- GaF3, (10-10) film, about 7 Å thick, with Br for the outermost F: TPSS ionization potential 8.0 eV
- TaIrO4 (C2/m), (100) surface, 5.9 Å film: r2SCAN ionization potential 6.7 eV
- orthorhombic AgPS (100) (No. 62), film 5.9 angstroms in thickness: r2SCAN+rVV10 ionization potential 4.7 eV
- tetragonal Ge3Si2C (100) (No. 119), H-terminated 3.7 Å slab: HSE06 ionization potential 4.9 eV
- tetragonal MnCuCs2Cl6 (100) (No. 139), film 10.8 angstroms in thickness: r2SCAN ionization potential 5.8 eV
- monoclinic Au2ThK2Te4 (010) (No. 12), film 9.1 angstroms in thickness: HSEsol ionization potential 4.8 eV
- monoclinic AgYCaS3 (100) (No. 11), film 21.9 angstroms in thickness: LDA ionization potential 5.6 eV
- orthorhombic Zn3Cd2S2Se3 (100) (No. 44), film 6.0 angstroms in thickness: r2SCAN ionization potential 5.8 eV
- cubic ReTl2Cl6 (111) (No. 225), film 16.9 angstroms in thickness: HISS (remark: not the ground state) ionization potential 7.5 eV
- rhombohedral ThOI2 (No. 160), isolated sheet, 2-layer slab: HSE06+D3(BJ) ionization potential 6.4 eV
- tetragonal MgBa2S2I2 (100) (No. 139), film 9.9 angstroms in thickness: r2SCAN+rVV10+SOC ionization potential 5.3 eV
- hexagonal Ag2BrI (No. 186), isolated sheet, 2-layer slab: LDA (remark: doubtful) ionization potential 6.2 eV